| Compound | Space group | Case | Functional | Remark | Formation energy [eV] |
|---|---|---|---|---|---|
| GaAlP₂ | P3m1 | neutral P vacancy (site 7 of 8), 48-atom cell, from the pure elements | r2SCAN | - | 4.52 |
| Pb3CdSeTe3 | Pmmm | neutral Pb-on-Te antisite (site 1 of 2), 32-atom cell, from the pure elements | LDA | doubtful: it includes the strain energy of another functional's geometry | 1.71 |